Simulation summary

Task: estimate the HSE06 ΔSCF on r²SCAN geometries result for Ba on Hf's site next to a vacancy of O in monoclinic HfO2 in P21/c (charge 0, on the O site with 3 Hf at 2.04 to 2.14 Å, atom: Ba with 8 O at 2.38 to 3.24 Å, part of the defect) (remark: such values missed their lab check, which had only other elements).
Answer: Ba 3d binding energy minus that of barium substituting for hafnium in charge state -2 1.91 eV

Task: estimate the DD-r²SCAN result for Zn on Si's site next to interstitial Cr in diamond cubic Si in Fd-3m (net spin 4 μB at charge 0 and 5 μB at charge -1) (remark: such values missed their lab check).
Answer: Franck–Condon shift dFC in charge state 0, from the geometry of charge state -1 0.08 eV, mean number of phonons emitted (Huang–Rhys factor) on relaxing in charge state 0 from the charge -1 geometry 4.0, effective vibrational quantum ħΩ at charge 0 along the generalized coordinate Q between charge states 0 and -1 20 meV, Franck–Condon shift dFC in charge state -1, from the geometry of charge state 0 0.08 eV, mean number of phonons emitted (Huang–Rhys factor) on relaxing in charge state -1 from the charge 0 geometry 3.9 and effective vibrational quantum ħΩ at charge -1 along the generalized coordinate Q between charge states 0 and -1 21 meV